First-principles data

Crystal; Symmetry; Functional; Remark; Result
Ni3Ga2Se2; R-3m; r²SCAN; the magnetic order is undecided; net magnetic moment 0.00 μB/atom
LaSn2IBr6; No. 4; r2SCAN+rVV10; -; formation energy -1.34 eV/atom